With DFT-PBEsol, we obtain for Sc2W2C3 (C2/m) an elastic Debye temperature of 523.6 K.

With DFT (LDA), we obtain for an Y3CuAl3Si2(10-10) slab (P-62m, no. 189) (17.8 Å slab) a density of states within about 0.2 eV of the Fermi level of 0.452 states/eV per atom.

Calculations on Rb4KF5 (I4/mmm, no. 139) with GAM (remark: doubtful: it includes the strain energy of another functional's geometry) yield a formation energy of -2.68 eV/atom.

Calculations on RbIO2F2 (Pca21, no. 29) with HISS yield a calculated widest gap near the Fermi level of 6.672 eV and a calculated gap between filled and empty levels of 6.672 eV.